DFT results

a free-standing (101) film of 7 cation layers cut from monoclinic (P21/c) ZrO2, bare by r²SCAN+rVV10 (remark: not checked against measurements) → mean cation q_Bader (cation layer 1 from the surface, two-face average) 2.57 e, mean cation q_Bader (cation layer 2 from the surface, two-face average) 2.66 e, mean cation q_Bader (cation layer 3 from the surface, two-face average) 2.67 e, mean cation q_Bader (cation layer 4 from the surface, two-face average) 2.67 e
a free-standing (001) film of 6 cation layers cut from non-polar orthorhombic (Pbcn) Hf0.5Zr0.5O2, indexed on a 5.0 × 5.7 × 5.2 Å cell, Hf and Zr in alternate planes, bare by r²SCAN+rVV10 (remark: not checked against measurements) → mean cation q_Bader (cation layer 1 from the surface, two-face average) 2.60 e, mean cation q_Bader (cation layer 2 from the surface, two-face average) 2.67 e, mean cation q_Bader (cation layer 3 from the surface, two-face average) 2.68 e
freestanding (011)-oriented monoclinic HfO2 (P21/c) thin film with a thickness of 8 cation layers, 1×2 lateral cell, bare surfaces by r²SCAN+rVV10 (remark: not checked against measurements) → mean cation q_Bader (cation layer 1 from the surface, two-face average) 2.58 e, mean cation q_Bader (cation layer 2 from the surface, two-face average) 2.64 e, mean cation q_Bader (cation layer 3 from the surface, two-face average) 2.65 e, mean cation q_Bader (cation layer 4 from the surface, two-face average) 2.65 e